DFT results

SOGGA run on Na6CuS4 in P63mc finished: computed VBM–CBM gap = 0.00 eV
r2SCAN+D3(BJ) run on TaPtSe3Te in Cm, +2% biaxial strain in the (100) plane finished: mean density of states in a window of roughly ±0.2 eV centred on EF = 0.548 states/eV per atom, total energy per atom referenced to zero strain = 6.969 meV/atom, average in-plane stress (tensile positive) = 2.366 GPa
HSE06+D3(BJ) run on 1T-ZrTe2 in P-3m1, +1.6% uniaxial strain along [1-100], other dimensions held finished: mean density of states in a window of roughly ±0.2 eV centred on EF = 0.111 states/eV per atom
rVV10 run on SbTe3 in Cmcm finished: mean atomic volume = 33.5 Å³/atom